First-principles data

| formula | space group | functional | remark | formation enthalpy [eV/atom] |
|---|---|---|---|---|
| WS3 | P4/nmm | PBEsol | - | -0.07 |
| HgGa2Se2 | R-3m | MS2 | doubtful: it includes the strain energy of another functional's geometry | -0.39 |
| In7PSb6 | I-4m2 | r2SCAN+D4 | - | -0.22 |
| FeCoSn4 | I422 | PET-OMat-S (machine-learned potential) | - | -0.01 |
| Al7P5Sb2 | R3m | LDA | doubtful: it includes the strain energy of another functional's geometry | -0.44 |
| RuBiSe | P2_1/c | PET-OMat-S (machine-learned potential) | - | -0.21 |
| ordered Rb0.5K0.5ZnP | P-3m1 | HSE06 | - | -0.49 |
| In7P3As4 | R3m | PBEsol | - | -0.19 |
| ZrAuIn | F-43m | MACE-MPA-0 (machine-learned potential) | - | -0.40 |
| BaCdSnO4 | Pmc2_1 | HSE06 | doubtful: it includes the strain energy of another functional's geometry | -1.79 |
| VRuPdAu | Pmmm | WC | doubtful: it includes the strain energy of another functional's geometry | -0.02 |
| Hf2PdCu | P4/mmm | HSE06 | doubtful: it includes the strain energy of another functional's geometry | -0.37 |